Calculated properties

r²SCAN+rVV10 gives a bilayer of α-In2Se3-type In2Te3 (fourfold side down) in AbBcA CbBaC stacking (atomic planes listed from the bottom, A/B/C for anions and a/b/c for cations) (remark: not checked against measurements; rough, as the gap is nearly or fully closed; a layer's own planes slip at some shifts, so it may keep its form only by symmetry) an energy above the AbBcA BaAcB stacking of -0.57 meV per unit cell, a dipole potential step (upper vacuum relative to lower vacuum) of -1870.4 mV and an interlayer electron transfer (bottom to top) of -2.89 ×10¹² cm⁻².
r²SCAN+rVV10 gives a bilayer of α-In2Se3-type Al2Te3 (fourfold side down) with its upper layer shifted 7/12 of the cell's long diagonal from AbBcA AcCbA stacking (sites lettered from the bottom, anions in capitals, AbBcA BaAcB is at 1/3) (remark: not checked against measurements; rough, as the gap is nearly or fully closed) an energy above the AbBcA BaAcB stacking of 11.10 meV per unit cell, a vertical distance between the nearest atomic planes of adjacent layers of 3.637 Å and a dipole potential step (upper vacuum relative to lower vacuum) of -2513.9 mV.